First-principles data

Rb4AgI5 (Immm); DFT (PBEsol) (remark: without LO-TO splitting); ω_max(Γ): 105 cm-1